wurtzite GaN (P63mc), Ni on Ga's site, net spin 3 μB at charge 0 and 2 μB at charge -1; HSE06 (remark: from an extrapolated curve; such barriers missed their lab check, and real ones can be far lower); ΔEb for electron capture, q = 0 (classical, from potential energy curves along the configuration coordinate): 0.47 eV
free-standing (100) slab of antipolar orthorhombic (Pbca) ZrO2 with 6 cation layers, Miller indices referred to a 10.1 × 5.3 × 5.1 Å cell, clean surface; HSE06 on r2SCAN+rVV10 geometries (remark: this method missed its lab check; the k-mesh can miss a band edge); E_vac − E_VBM(bulk) averaged over both surfaces: 8.53 eV
adsorbate-free Mo(110), Sn atom (bonded to 4 Mo of the surface) of reacted SnCl4 (split into Sn (on Mo) and 4 × Cl (on Mo)), adsorbed at an areal density of 0.89/nm²; r2SCAN on r2SCAN+rVV10 geometries (remark: other products may be lower); Sn Bader charge (ground state): 0.00 e; Bader charge of Sn with the core hole (hole charge included): -0.27 e; extra electrons in the adsorbate's Bader volumes with the core hole relative to the ground state (overestimate of charge transfer): 1.25
C2H4 adsorbed on a free sheet of graphene, coverage 0.77 per nm², intact; rev-vdW-DF2//r2SCAN+rVV10; electronic adsorption energy ΔE_ads, exothermic negative: -0.19 eV
NH3 on 2×1-reconstructed Si0.5Ge0.5(100) with both atoms of each dimer capped by one Cl, coverage 0.82 × 10¹⁴ cm⁻², molecular state; r2SCAN+rVV10 (remark: not checked against measurements; one random arrangement of the alloy); electronic adsorption energy ΔE_ads, exothermic negative: -0.53 eV
dissociation of adsorbed CH4 into CH3* and H* on Si-terminated t-MoSi2(112) (tetragonal); r2SCAN+rVV10//rev-vdW-DF2 (remark: the same calculation in rev-vdW-DF2 missed its lab check); activation barrier relative to the adsorbed reactant: 1.42 eV; energy of the activated complex relative to the reactant in the gas phase: 1.27 eV
amorphous InGaZnO4 (cooled at 270 K/ps), O atom (bonded to 1 In and 2 Ga; 3.39 Å from the defect) at interstitial H (charge -1; as a hydroxyl; nearest metals Zn at 2.1 Å, Ga at 2.3 Å, Ga at 2.5 Å, In at 2.9 Å and In at 3.2 Å); LAK on r2SCAN geometries (remark: such values missed their lab check; a learned potential made the glass; metals trap two of the electrons, and in HSE06 such forms are almost never as stable as charge +1; includes a lasting rearrangement of the glass); ¹⁷O NMR quadrupolar coupling parameter C_Q: 6.06 MHz
interstitial H in amorphous In-Ga oxide (In:Ga = 3:1); HISS (remark: a learned potential made the glass; not checked against measurements; some of its traps are shallow in r2SCAN, and may ionise in a larger cell); standard deviation of the ε(+1/-1) transition level across defect sites: 0.24 eV; standard deviation of the (+1/-1) charge transition level over sites, after any downhill hop in each charge state: 0.21 eV; site-to-site spread (1σ) in the (+1/-1) defect level with only the hydride included in charge state -1: 0.25 eV